Crystal; Symmetry; Case; Method; Remark; Result
dissociation of adsorbed MoOBr into MoBr* and O* on Si-terminated Mo₅Si₃(110); -; -; optB88-vdW//rev-vdW-DF2; "the same calculation in rev-vdW-DF2 missed its lab check; the saddle has no imaginary mode on a rigid slab"; reaction barrier measured from the adsorbed reactant 0.34 eV
2H-MoS₂ (P63/mmc) substitutionally doped with nitrogen to 5.8×10²⁰ cm⁻³ (1.56% of the sulfur sites); -; non-SOC calculation, bulk layered phase, ordered array of charge-neutral dopants, undoped lattice constants from r2SCAN+rVV10; r2SCAN on r2SCAN+rVV10 geometries; not checked against measurements; "energy of the lowest split conduction-band-edge level in the doped crystal relative to the undoped edge 0.026 eV; unfolding weight of the lowest-energy CBM sublevel 71 %; doping-induced energy shift of the second level from the bottom of the split CB edge manifold 0.096 eV; Bloch spectral weight of the next-to-lowest level of the split CB edge 24 %"
reaction Ru(dmbd)(CO)3(g) + 17/3 O3(g) → Ru(s) + 6 CO2(g) + 3 CO(g) + 5 H2O(g); -; dmbd: 2,3-dimethylbutadiene; optB88-vdW//rev-vdW-DF2; this method missed its lab check, putting depositions too far uphill; "reaction energy (electronic) -40.01 eV; Gibbs free energy of reaction at 200 °C and 1 bar partial pressure of each gas -44.85 eV; Gibbs free energy of reaction at 300 °C and 1 bar partial pressure of each gas -45.87 eV; Gibbs free energy of reaction at 400 °C and 1 bar partial pressure of each gas -46.87 eV"
hydrogen grain-boundary diffusion along the CSL Σ5 (310)[001] symmetric tilt boundary in face-centred cubic copper; -; -; PBEsol; the same calculation in r2SCAN missed its lab check; "total activation energy for diffusion along [001] 0.22 eV; total activation energy for diffusion along [1-30] 0.21 eV; activation energy in the easiest direction minus the bulk value -0.20 eV; ΔQ + E_seg for the direction of lowest activation energy, with ΔQ = Q_gb − Q_bulk -0.41 eV"
boron-doped diamond (Fd-3m, 0.781% of C sites substituted, 1.4×10²¹ cm⁻³); -; neutral dopants arranged periodically, fixed undoped r2SCAN cell, without spin-orbit interaction; HSE06 on r2SCAN geometries; this method missed its lab check; "hole optical effective mass 0.506 m_e; plasma energy E_p without background dielectric screening 1.94 eV"
reaction Al(CH3CH(CH2)CH3)2(Me-amd)* → Al(CH3CH(CH2)CH3)(Me-amd)* + CH3CH(CH2)CH3* on Al/Cu-terminated θ-CuAl2(101); -; Me-amd: N,N'-dimethylacetamidinate; RPBE//rev-vdW-DF2; -; E_TS relative to the gas-phase reactant 0.64 eV
tetragonal rutile SnO₂; -; osmium substitutional on tin (Os_Sn), net magnetization 2 μB (q = +2), 3 μB (q = +1), metastable geometry for q = +2; HSE06 + one-dimensional multiphonon theory; "other routes probably dominate; such values missed their lab check badly, and real capture can be far faster"; "hole trapping cross-section at 300 K, direct multiphonon mechanism, trap charge +1 before capture 3.5e-20 cm²; hole trapping cross-section at 150 K, direct multiphonon mechanism, trap charge +1 before capture 4.2e-21 cm²; hole trapping cross-section at 450 K, direct multiphonon mechanism, trap charge +1 before capture 8.5e-20 cm²; nonradiative hole capture coefficient at 300 K, direct multiphonon emission, for a centre initially in charge state +1 3.5e-13 cm³/s; E_a of the hole-capture cross-section σ_p(T) around 300 K (initial charge state q = +1) 0.06 eV"
hydroxylated (101) face of α-cristobalite SiO₂ with 4.9 OH nm⁻² present as single silanols; -; band of the O-H stretch of OH bonded to Si (one mode per cell) at the reacting site after the step Hf-O-H* + ZnEt2 → Hf-O-ZnEt* + C2H6 (earlier: HfCl4 binds at O-H and loses Cl as HCl, then H2O replaces the grafted group's Cl with OH, releasing HCl (three times)), simulation cell of 1.6 nm²; PBEsol; "not checked against measurements; another conformer than in r2SCAN+rVV10; the product may have lower forms"; I_IR per cell (E ⊥ surface) 1.6 km/mol
surface reaction CpH(ads) → Cp(ads) + H(ads) on Ti₅Si₃(0001) with Si/Ti termination; -; -; harmonic transition-state theory on rev-vdW-DF2; "this method missed its lab check on barriers; the program warned about an electronic state"; "log10 of the forward rate coefficient in s⁻¹ at 200 °C 8.7; log10 of the forward rate coefficient in s⁻¹ at 300 °C 9.5; log10 of the forward rate coefficient in s⁻¹ at 400 °C 10.0; log10 of the reverse rate coefficient in s⁻¹ per surface site at 300 °C, for unit coverages of the reacting species -3.3; log10 γ at 300 °C, γ = reaction probability per gas-surface collision 0.0"
orthorhombic Ni1 Si1; Pnma, no. 62; single additional Ti atom, having replaced one Ni by kick-out, that Ni pushed off its site; r2SCAN; -; "Ti Bader charge 1.30 e; atomic magnetic moment of titanium 0 μB; trace of the relaxation volume tensor 20.9 Å^3; shortest titanium-silicon distance 2.46 angstrom; shortest titanium-nickel distance 2.46 angstrom"
Mo; Im-3m; Ru-S pair (Ru on Mo's site and S on Mo's site), 108-site supercell, 2.44 Å apart, on lattice sites 2.73 Å apart, sharing 3 host neighbours; RPBE on rescaled r2SCAN geometries; the same calculation in r2SCAN missed its lab check on indium's pairs in Cu and Ag; E_bind (> 0 attractive, < 0 repulsive) 0.318 eV
amorphous In-Ga-O with In:Ga = 1:1; -; O atom (bonded to 3 In and 1 Ga at 1.90 to 2.32 Å), quenched sample no. 8, free of defects; HSE06 on r2SCAN geometries; "such values missed their lab check; a learned potential made the glass"; ¹⁷O quadrupolar coupling constant C_Q -2.91 MHz
clean (111) facet of bixbyite-structured In₂O₃; -; C atom (bonded to O and 2 C, and to O of the surface) of intact adsorbed acetylacetone (enol), adsorption density 0.56 nm⁻²; PBEsol ΔSCF on r2SCAN+rVV10 geometries; at best metastable, as a reacted form is lower; C 1s binding energy (referenced to the vacuum level of the adsorbate-free surface, calibrated to one measured line) 292.85 eV
gaseous Ni(C2H5)2; -; -; ωB97X-D3(BJ); -; permanent dipole moment 1.90 D
Y-Mo co-doped m-HfO₂ (P21/c), 6.25 cat% Y and 3.12 cat% Mo; -; unstressed, disorder represented by a single Hf₂₉Y₂MoO₆₄ quasirandom cell; r2SCAN+rVV10; not checked against measurements; direction-averaged optical permittivity 4.69
atomic Cl adsorbed on Si-terminated PtSi(011) (axes b < a < c) precovered with 10.1 Pt per nm²; -; A = 1.58 nm²; rev-vdW-DF2; "this method missed its lab check on clean surfaces; the surface itself rearranges; an adsorbed state may be short-lived"; "adsorption energy E_ads (negative = bound) -3.32 eV; change in adsorption energy relative to the clean surface (positive = weaker binding) 0.50 eV"